DFT results

At the r2SCAN with semicore states level, an O atom (bonded to 2 In and 1 Zn at 1.95 to 2.19 Å) in amorphous InGaZnO4 of low density (5.24 g/cm³) (defect-free, quenched sample 1) (remark: such values missed their lab check; a learned potential made the glass) shows an oxygen-17 quadrupolar coupling C_Q of 4.80 MHz.